t-ZrO2 (space group P42/nmc) with uncompensated vacancies on 1.56% of the O sublattice, epitaxially matched to polar-phase (111) at 0% in-plane biaxial strain, oriented to minimize its own energy, Zr32O63 cell by HSE06 on r2SCAN+rVV10 geometries (remark: the same calculation in r2SCAN+rVV10 missed its lab check) => energy above the polar Pca2_1 film 29.4 meV per formula unit
N-doped Pca2₁ ZrO2 with N substituting on 3.12% of the anion sublattice and compensating O vacancies on 1.56% of O sites, epitaxially matched to polar-phase (111) at -2% in-plane biaxial strain, oriented to minimize its own energy, Zr32O61N2 cell by r2SCAN+rVV10 (remark: not checked against measurements) => energy above the polar Pca2_1 film 0.0 meV per formula unit
Pbca-Hf0.5Zr0.5O2 (antipolar orthorhombic polymorph), +3% biaxial strain relative to the polar phase's (011) plane, lowest-energy orientation for this phase, one Hf16Zr16O64 SQS cell by r2SCAN+rVV10 (remark: not checked against measurements) => energy above the polar Pca2_1 film 5.0 meV per formula unit
Pca2₁ ZrO2 with 3.12% Zn on cation sites, compensated by vacancies on 1.56% of O sites, -2% biaxial strain relative to the polar phase's (111) plane, lowest-energy orientation for this phase, one Zr31ZnO63 SQS cell by r2SCAN+rVV10 (remark: not checked against measurements) => energy above the polar Pca2_1 film 0.0 meV per formula unit